DFT results

r²SCAN predicts that Ag at the Ru position in NbRu2Cu [P4/mmm] (sublattice concentration 1/16) has a unit-cell parameter a of 3.949 Å, a c lattice constant of 3.616 Å, an average nearest-neighbor distance at the 12-coordinate dopant site of 2.763 Å and a volume change per atom of 0.747 %.

PBEsol+D3(BJ) gives a 2D sheet of SnSSe [C2/m] (number of layers: 2) an ionization energy of 6.07 eV.

MACE-MPA-0+D3(BJ) (machine-learned potential) gives Cd at the Bi position (site 3 of 4) in Bi4Sb2S2Te7 [P1] (sublattice concentration 1/8) an energy of substitution of 0.10 eV.

HSE06 predicts that S at the N position (next to 4 Al) in ordered Sc0.4Al0.6N [Imm2] (sublattice concentration 1/25) has a computed largest gap near E_F of 3.701 eV and a computed gap between the highest occupied and lowest unoccupied levels of 0.000 eV.

HSEsol predicts that a neutral Mo-on-Ta antisite in TaNbMoP3 [Amm2] (30-atom cell) has an electronic density of states near the Fermi level (within about 0.4 eV) of 0.269 states/eV per atom.

r²SCAN predicts that the (001) surface of TaRu2 [I41/amd] (18.0 Å film) has a work function Φ of 4.91 eV.

r²SCAN gives the (0001) surface of Sm2O3 [P-3m1] (5.8 Å film) a surface energy per unit area of 0.89 J/m^2.

AM05 predicts that Te at the As position in MgNi2AsO6 [R3] (sublattice concentration 1/4) has an electronic density of states near the Fermi level (within about 0.4 eV) of 0.299 states/eV per atom, a spin polarization P close to the Fermi level of 44.64 %, a net spin magnetization integrated over the cell of 13.12 μB and a largest local magnetic moment (spin contribution) of 1.427 μB.

r²SCAN+SOC predicts that Li2AuSn2 [Fddd] has an electronic density of states near the Fermi level (within about 0.4 eV) of 0.242 states/eV per atom.

r²SCAN gives the (110) surface of RbKMnF6 [F-43m] (t_film = 8.8 Å) a CBM depth below vacuum of 4.64 eV.

r²SCAN gives the (11-20) surface of AuAg3In [R3m] (8.9 Å film) an electronic density of states near the Fermi level (within about 0.2 eV) of 0.370 states/eV per atom.

LDA predicts that ScTaC2 [Pmmn] has a heat of formation of -0.77 eV per atom.